{"formula": "triclinic Hg2ZnTe3", "sg": "No. 1", "case": "neutral Te-site vacancy (V_Te) (site 3 of 6), cell size N_atoms = 24", "xc": "DFT (r2SCAN)", "average outward relaxation of the first-neighbor shell around the defect [Å]": -0.130, "maximum host-atom displacement Δr_max [Å]": 1.454}
{"formula": "rhombohedral ZrNbC2", "sg": "No. 166", "case": "neutral Nb-site vacancy (V_Nb), cell size N_atoms = 28", "xc": "DFT (r2SCAN)", "average outward relaxation of the first-neighbor shell around the defect [Å]": 0.116, "maximum host-atom displacement Δr_max [Å]": 0.127}
{"formula": "rhombohedral InBNSb", "sg": "No. 160", "case": "neutral N-site vacancy (V_N), cell size N_atoms = 28", "xc": "DFT (PBEsol)", "average outward relaxation of the first-neighbor shell around the defect [Å]": -0.729, "maximum host-atom displacement Δr_max [Å]": 0.729}
{"formula": "trigonal tantalum disilicide", "sg": "No. 153", "case": "neutral Ta-site vacancy (V_Ta), cell size N_atoms = 27", "xc": "DFT (r2SCAN)", "average outward relaxation of the first-neighbor shell around the defect [Å]": -0.075, "maximum host-atom displacement Δr_max [Å]": 0.173}
{"formula": "Hg6SSe2Te3", "sg": "P3m1", "case": "neutral Hg vacancy (site 6 of 6), 36-atom cell", "xc": "DFT (r2SCAN)", "average outward relaxation of the first-neighbor shell around the defect [Å]": -0.161, "maximum host-atom displacement Δr_max [Å]": 0.290}
{"formula": "rhombohedral Pb4S2SeTe", "sg": "No. 160", "case": "neutral Se on the Te site (Se_Te), cell size N_atoms = 32", "xc": "DFT (PBE)", "average outward relaxation of the first-neighbor shell around the defect [Å]": -0.088, "maximum host-atom displacement Δr_max [Å]": 0.124}
{"formula": "trigonal WSiC2", "sg": "No. 156", "case": "neutral C-site vacancy (V_C) (next to 4 W), cell size N_atoms = 32", "xc": "DFT (r2SCAN)", "average outward relaxation of the first-neighbor shell around the defect [Å]": -0.285, "maximum host-atom displacement Δr_max [Å]": 0.314}
{"formula": "cubic CrAu7", "sg": "No. 225", "case": "neutral Au-site vacancy (V_Au) (next to 12 Au), cell size N_atoms = 32", "xc": "DFT (PBEsol)", "average outward relaxation of the first-neighbor shell around the defect [Å]": -0.058, "maximum host-atom displacement Δr_max [Å]": 0.058}
{"formula": "monoclinic Si6Ge5C", "sg": "No. 8", "case": "neutral Si-site vacancy (V_Si) (site 3 of 4), cell size N_atoms = 36", "xc": "DFT (r2SCAN)", "average outward relaxation of the first-neighbor shell around the defect [Å]": -0.293, "maximum host-atom displacement Δr_max [Å]": 0.353}
{"formula": "trigonal Mg2ZnO3", "sg": "No. 164", "case": "neutral Mg on the Zn site (Mg_Zn), cell size N_atoms = 24", "xc": "DFT (PBE)", "average outward relaxation of the first-neighbor shell around the defect [Å]": -0.024, "maximum host-atom displacement Δr_max [Å]": 0.024}
{"formula": "trigonal MoSTe", "sg": "No. 164", "case": "neutral Te on the Mo site (Te_Mo), +3% biaxial strain in the (0001) plane of the ordered structure, 24-atom supercell", "xc": "rev-vdW-DF2", "average outward relaxation of the first-neighbor shell around the defect [Å]": 0.227, "maximum host-atom displacement Δr_max [Å]": 0.320}
{"formula": "tetragonal TiNiCu", "sg": "No. 107", "case": "neutral Ti on the Cu site (Ti_Cu), cell size N_atoms = 27", "xc": "DFT (PBE)", "average outward relaxation of the first-neighbor shell around the defect [Å]": 0.038, "maximum host-atom displacement Δr_max [Å]": 0.214}